Computed values

formula & space group & functional & remark & result \\
\hline
Ta2NbSi2 & P4/mbm & DFT (r2SCAN) & - & density 10.79 g/cc; mean distance to the closest neighbouring atom 2.534 Å; a 6.699 Å; length of lattice vector c 3.503 Å; average distance between Nb and its 4 nearest neighbours 2.637 Å; average distance between Ta and its 4 nearest neighbours 2.633 Å \\
CaMg$_2$N$_2$O$_8$ & P-3 & DFT (r2SCAN) & - & density 2.646 g/cc; mean distance to the closest neighbouring atom 1.525 Å; a 4.768 Å; length of lattice vector c 7.799 Å; mean distance between the nitrogen site and the 4 closest atoms 1.366 Å \\
BaCaCuGe & R3m & DFT (r2SCAN) & - & density 3.957 g/cc; mean distance to the closest neighbouring atom 2.838 Å; a 4.312 Å; length of lattice vector c 24.52 Å; mean distance between the germanium site and the 3 closest atoms 2.490 Å \\
CsLiMgTe$_2$ & C2/m & hybrid DFT (HSE06) & - & density 3.969 g/cc; mean distance to the closest neighbouring atom 2.996 Å; a 15.03 Å; lattice parameter b 4.654 Å; length of lattice vector c 11.65 Å; β (conventional cell) 120.5 deg \\
Mn$_4$Pd$_3$Pt & P4/mmm & DFT (r2SCAN) & not the ground state & density 10.15 g/cc; mean distance to the closest neighbouring atom 2.699 Å; a 2.985 Å; length of lattice vector c 13.48 Å; mean distance between the platinum site and the 8 closest atoms 2.701 Å \\
ordered Sn$_{0.5}$Si$_{0.5}$SSe & C2 & DFT (r2SCAN) & - & density 3.712 g/cc; mean distance to the closest neighbouring atom 2.229 Å; a 8.299 Å; lattice parameter b 9.494 Å; length of lattice vector c 5.797 Å; β (conventional cell) 133.7 deg \\
Zn$_6$S$_3$Se$_2$Te & P31m & DFT (r2SCAN) & - & density 4.862 g/cc; mean distance to the closest neighbouring atom 2.383 Å; a 6.852 Å; length of lattice vector c 6.502 Å; mean distance between the zinc site and the 4 closest atoms 2.431 Å \\
Cs$_2$AuInH$_6$ & Cm & DFT-PBEsol & - & density 4.781 g/cc; mean distance to the closest neighbouring atom 1.969 Å; a 8.831 Å; lattice parameter b 8.971 Å; length of lattice vector c 6.420 Å; β (conventional cell) 127.1 deg \\
ordered Al$_{0.5}$Ga$_{0.5}$AsO$_4$ & I-4m2 & DFT (r2SCAN) & - & density 5.144 g/cc; mean distance to the closest neighbouring atom 1.725 Å; a 6.237 Å; length of lattice vector c 6.217 Å; average distance between Ga and its 4 nearest neighbours 1.936 Å; average distance between Al and its 4 nearest neighbours 1.909 Å \\
Al2W5 & R-3m & DFT (r2SCAN) & - & density 14.82 g/cc; mean distance to the closest neighbouring atom 2.643 Å; a 4.461 Å; length of lattice vector c 18.98 Å; mean distance between the aluminum site and the 8 closest atoms 2.750 Å \\
CuNb$_2$S$_5$O & P1 & DFT (r2SCAN) & - & density 3.683 g/cc; mean distance to the closest neighbouring atom 2.164 Å; a 4.939 Å; lattice parameter b 6.037 Å; length of lattice vector c 7.497 Å; average distance between O and its 2 nearest neighbours 1.945 Å \\
PbGe & Pmma & DFT (r2SCAN) & - & density 7.290 g/cc; mean distance to the closest neighbouring atom 2.642 Å; a 4.184 Å; lattice parameter b 4.538 Å; length of lattice vector c 6.714 Å; mean distance between the lead site and the 4 closest atoms 2.882 Å \\